Ni2ThGe2 [I4/mmm], Sb-on-Ge substitution (SbGe), at a (001) biaxial strain of +0.75% (ordered structure's axes), site fraction 1/10; PET-OMat-S (machine-learned potential); substitution energy: 0.24 eV
Al4Ba [I4/mmm], K-on-Ba substitution (KBa), 1 out of 5; GGA-PBEsol; substitution energy: 1.57 eV
ZnHgS2 [R3m], Sb-on-Zn substitution (SbZn), 1 out of 7; DFT-LDA (remark: doubtful: it includes the strain energy of another functional's geometry); substitution energy: 2.79 eV
WNbSe4 [P-6m2], vanadium-on-W substitution, 1 out of 4; DFT-LDA (remark: doubtful: it includes the strain energy of another functional's geometry); substitution energy: -0.25 eV
TaWSe4 [P-6m2], S substituting for Se (next to 3 W), 1 in 16; PBE+D3(BJ); substitution energy: -0.48 eV
Mn3Sn [P63/mmc], Pb substituting for Sn, 1 in 6; vdW-DF2 (remark: doubtful: it includes the strain energy of another functional's geometry); substitution energy: 1.14 eV
GaNaK2As2 [C2/c], Pb-on-Ga substitution (PbGa), 1 out of 4; MACE-MPA-0+D3(BJ) (machine-learned potential); substitution energy: 1.15 eV
WTaS2Se2 [P3m1], As-on-S substitution (AsS) (next to 3 Ta), 1 out of 8; PET-OMat-S (machine-learned potential) (remark: doubtful: it includes the strain energy of another functional's geometry); substitution energy: 2.14 eV
TaNb3N4 [P-6m2], Mo substituting for Ta, 1 in 4; PET-OMat-S (machine-learned potential); substitution energy: 1.30 eV
Sc3YAl2N6 [C2], Sn substituting for Al (6-fold site), 1 in 6; MACE-MPA-0+D3(BJ) (machine-learned potential); substitution energy: 2.65 eV
Al7Ga [Cmmm], Zn-on-Ga substitution (ZnGa), 1 out of 4; revPBE+D3(BJ) (remark: doubtful: it includes the strain energy of another functional's geometry); substitution energy: 0.10 eV
Cd2SSe [Pm], P-on-Se substitution (PSe) (site 2 of 4), 1 out of 8; SevenNet-0+D3(BJ) (machine-learned potential); substitution energy: 1.63 eV
Ga2AlN3 [I-4m2], Mg substituting for Al, 1 in 5; DFT-LDA (remark: doubtful: it includes the strain energy of another functional's geometry); substitution energy: 3.25 eV
cubic Laves phase Fe2Lu, Ni-on-Fe substitution (NiFe), 1 out of 16; GGA-PBE; substitution energy: -0.48 eV
MgZn2Te3 [P3m1], As substituting for Te (next to 4 Zn), 1 in 12; GGA-PBEsol; substitution energy: 1.33 eV
α-silicon nitride, O-on-N substitution (ON) (site 2 of 4), 1 out of 16; PBEsol+D3(BJ) (remark: doubtful: it includes the strain energy of another functional's geometry); substitution energy: 1.71 eV
Ge5Si7 [P3m1], P substituting for Si (site 4 of 7), 1 in 21; r²SCAN (remark: doubtful: it includes the strain energy of another functional's geometry); substitution energy: 0.55 eV
α-Ti [P63/mmc], In substituting for Ti, 1 in 36; r²SCAN; substitution energy: -0.51 eV
Sc2YN3 [P-3m1], Ti-on-Y substitution (TiY), 1 out of 6; GGA-PBEsol; substitution energy: -0.26 eV
Hf2Si3C5 [Cm], vanadium-on-Hf substitution (site 1 of 2), 1 out of 6; AM05 (remark: doubtful: it includes the strain energy of another functional's geometry); substitution energy: 0.54 eV
AlGa2ScO6 [R3], Sn-on-Al substitution (SnAl), 1 out of 4; GGA-PBE (remark: doubtful: it includes the strain energy of another functional's geometry); substitution energy: 5.98 eV
SnCu2Ag [P-6m2], Cd-on-Sn substitution (CdSn), 1 out of 8; GGA-PBEsol; substitution energy: 0.46 eV
Ti2GeSi3 [P2], Bi-on-Ge substitution (BiGe) (site 1 of 2), 1 out of 6; r²SCAN; substitution energy: 1.98 eV
Cu2ZnSiSe4 [I-4], Sb substituting for Si, 1 in 4; SevenNet-l3i5 (machine-learned potential); substitution energy: 1.06 eV
FeCu4Al5 [P4/mmm], Co substituting for Fe, 1 in 4; GGA-PBEsol; substitution energy: -0.31 eV
Al8Se7S [P3m1], Cl-on-Se substitution (ClSe) (site 4 of 7), 1 out of 28; PBE+D3 (remark: doubtful: it includes the strain energy of another functional's geometry); substitution energy: 0.51 eV
Cd3ZnSe2Te2 [P3m1], In-on-Cd substitution (InCd) (next to 4 Te), 1 out of 12; GGA-PBE; substitution energy: 0.68 eV
InAlN2 [P3m1], S-on-N substitution (SN) (site 2 of 6), 1 out of 24; SevenNet-l3i5+D3(BJ) (machine-learned potential); substitution energy: -0.17 eV
zincblende SiGe, In-on-Si substitution (InSi), 1 out of 27; PET-OMat-S (machine-learned potential); substitution energy: 0.86 eV
Nb4CN2 [I-4m2], P-on-N substitution (PN) (site 2 of 2), 1 out of 10; GGA-PBE (remark: doubtful: it includes the strain energy of another functional's geometry); substitution energy: 3.06 eV
Ge2SiN4 [R3m], Al-on-Si substitution (AlSi) (6-fold site), 1 out of 4; GGA-PBEsol; substitution energy: 1.08 eV
Hf4CN2 [I-4m2], O-on-N substitution (ON) (site 1 of 2), 1 out of 10; GGA-PBEsol; substitution energy: -1.50 eV